Calculated properties

α-cristobalite SiO2(101) with a single-silanol density of 4.9 nm⁻², band of the symmetric Si-C stretch of CH3 bonded to Si (mixed with the symmetric Si-O stretch of O bonded to two Si; one mode per cell) at the reacting site before the step O-SiMe3* + AlMe2(OiPr) → O-AlMe(OiPr)* + SiMe4 (earlier: SiMe3(NMe2) binds at O-H and loses NMe2 as HNMe2), cell covering 1.6 square nanometres / PBEsol / average bond length for the stretching mode: 1.864 angstrom